Calculated properties

* chalcopyrite CdGeP₂, (001) biaxial strain, ε = +1.5%: CHGNet 0.3.0 (machine-learned potential) energy relative to the unstrained cell 0.685 meV/atom, mean in-plane stress, positive in tension 0.282 GPa
* CdSiP₂ in I-42d, no. 122, under uniaxial strain of -1.6% in the [110] direction: HSE06 calculated band gap 2.1 eV [lab value: unstrained CdSiP2 (chalcopyrite, I-42d): band gap = 2.1 eV (300 K)]
* BaPdGa6 in P4/mmm: LDA (remark: doubtful) density of states within about 0.2 eV of the Fermi level 0.354 states/eV per atom
* Ca₂CdO₂I₂ in C2/m, no. 12: PBEsol+D3(BJ) energy of formation -2.1 eV per atom
* CaScPd2As2 in P-3m1: PBEsol+SOC density of states within about 0.2 eV of the Fermi level 0.347 states/eV per atom
* BaIrSiO₆ in P312, no. 149: v2-sregTM (remark: doubtful: the run may have ended in a false, metastable or unconverged electronic or spin state) density of states within about 0.2 eV of the Fermi level 0.351 states/eV per atom, spin polarisation near the Fermi level 41.95 %, largest spin moment on one atom 1.350 μB
* NaHg₂GaS₄ in Ama2, no. 40: BEEF-vdW calculated band gap 0.6 eV
* HfNi₂Al₅ in I4/mmm, no. 139, (001) biaxial strain, ε = -3%: PBEsol volume 14 Å³ per atom
* Ti₃Sb₄ in I4/mmm, no. 139: LAK calculated band gap 0.0 eV
* Ga₈C₄S₂TeSe in Imm2, no. 44, in the Sc₈C₄S₂TeSe lattice: HSE06 calculated band gap 0.0 eV
* Ge₂MnTe₄ in R-3m, no. 166: r²SCAN density of states within about 0.2 eV of the Fermi level 0.417 states/eV per atom, spin polarisation near the Fermi level 59.48 %, largest spin moment on one atom 3.895 μB
* PbSi₇C₃Ge₅ in R3m, no. 160, at 4 gigapascals: HSE12 calculated band gap 0.0 eV